Simulation summary

HfZrO4 (Cmmm), Rh on Hf's site
functional: r²SCAN with HSE06 band edges
remark: less sure for a partly filled d or f shell; the host's gap may be too narrow
(-/2-) double acceptor level above the valence band: 3.89 eV
(-/2-) double acceptor level below the conduction band: 1.41 eV
(2-/3-) triple acceptor level above the valence band: 4.23 eV
(2-/3-) triple acceptor level below the conduction band: 1.07 eV

ferroelectric TaLiO3, Ga(Ta)
functional: DD-RSH-CAM
remark: the carriers may be the host's own; a charge may not be stable
(4+/3+) transition level above the valence band: 0.49 eV

free-standing ML β-ZrNCl containing one P_Cl point defect
functional: rev-vdW-DF2
remark: such values missed their lab check
(0/-) acceptor level above the valence band: 1.78 eV
(0/-) acceptor level below the conduction band: 0.14 eV
absolute (0/-1) transition level (vacuum level = 0): -5.10 eV
(-/2-) double acceptor level above the valence band: 2.16 eV
(-/2-) double acceptor level below the conduction band: -0.25 eV
absolute (-1/-2) transition level (vacuum level = 0): -4.72 eV

Al7GaN8 (Cm), Ir(Al), an ordered alloy, on the 4b site with 4 N neighbours at a mean 1.89 Å
functional: DD-RSH-CAM
remark: spin-orbit coupling matters here, and is left out; less sure for a partly filled d or f shell
(-/2-) double acceptor level above the valence band: 5.10 eV
(-/2-) double acceptor level below the conduction band: 0.88 eV
(2-/3-) triple acceptor level above the valence band: 5.64 eV
(2-/3-) triple acceptor level below the conduction band: 0.35 eV

stibnite Sb2S3, P(Sb), on the 4c site with 6 S neighbours at a mean 2.84 Å
functional: DD-RSH-CAM
remark: a lower state may be missing; a charge may not be stable
(0/2-) transition level above the valence band: 1.56 eV
(0/2-) transition level below the conduction band: 0.25 eV

alpha-Al2O3, Mo(i), net spin 2 μB at charge +2 and 1 μB at charge +1
functional: r2SCAN
remark: this method missed its lab check
(2+/+) double donor level above the valence band: 4.38 eV
(2+/+) double donor level below the conduction band: 2.77 eV

Ni_ad on free-standing 1L 2H-MoS2 at ε_biax = −2%
functional: r²SCAN+rVV10
remark: such values missed their lab check
(+/0) donor level above the valence band: 0.02 eV
(+/0) donor level below the conduction band: 2.01 eV
absolute (+1/0) transition level (vacuum level = 0): -6.08 eV
(0/-) acceptor level above the valence band: 2.30 eV
(0/-) acceptor level below the conduction band: -0.27 eV
absolute (0/-1) transition level (vacuum level = 0): -3.80 eV

zircon-type HfSiO4, Ar(i)
functional: DD-RSH-CAM
remark: the carriers may be the host's own; a lower state may be missing; this method missed its lab check
(0/2-) transition level above the valence band: 7.14 eV
(0/2-) transition level below the conduction band: 1.75 eV